Computed values

formula, symmetry, case, functional, result, observed
rhombohedral AlH₆Li₃, "R3̄, #148", uniaxial strain ∥ [0001]: +2%, GGA-PBEsol, static dielectric constant κ 9.4, -
orthorhombic As₂NbTa, "Imm2, #44", -0.5% biaxial strain parallel to (001), PET-OMat-S (machine-learned potential), atomic volume 17.7 Å³ per atom, -
10H-SZn, -, -, PBE0, theoretical VBM–CBM gap 3.92 eV, SZn (phase not stated): band gap 3.6 eV (bulk)
ScPb2NbO6, Amm2, -1.5% biaxial strain in the (001) plane, BLYP, directional harmonic mean hole mass ⟨1/mh*⟩⁻¹ 0.611 m0, -